formula & symmetry & case & functional & remark & result \\
\hline
In$_6$Te$_2$Se$_3$S & Cm, monoclinic & - & PBE+D3(BJ) & - & harmonic average of the effective mass of holes over crystal directions 0.128 m₀ \\
SnMgO$_2$ & - & two-dimensional crystal, +1% biaxial strain in its plane & r2SCAN & doubtful & harmonic average of the effective mass of holes over crystal directions 1.528 m₀ \\
Mg$_2$TiGeO$_6$ & R3, rhombohedral & +0.8% uniaxial strain along [0001] & LDA & - & harmonic average of the effective mass of holes over crystal directions 1.484 m₀ \\
Al3InN4 & I4/mmm & - & PBEsol & doubtful & harmonic average of the effective mass of holes over crystal directions 0.453 m₀ \\
WSSe & P$\bar{3}$m1, trigonal & +2% uniaxial strain along [11-20] & PBE+D3(BJ) & - & harmonic average of the effective mass of holes over crystal directions 0.709 m₀; ΔE vs. the undeformed cell 4.632 meV per atom; uniaxial stress (tension positive) 3.966 GPa \\
tetragonal strontium magnesium tungstate & - & +1% uniaxial strain along [001] & r2SCAN & doubtful & harmonic average of the effective mass of holes over crystal directions 1.920 m₀ \\
ordered Cd$_{0.5}$Zn$_{0.5}$S & P3m1, trigonal & +2% uniaxial strain along [0001] & PBEsol & - & harmonic average of the effective mass of holes over crystal directions 0.432 m₀; ΔE vs. the undeformed cell 2.570 meV per atom; uniaxial stress (tension positive) 1.996 GPa \\
TiS$_2$ (titanium(IV) sulfide) & Pca2$_1$, orthorhombic & on the lattice of HfS2 & PBE & - & harmonic average of the effective mass of holes over crystal directions 0.484 m₀ \\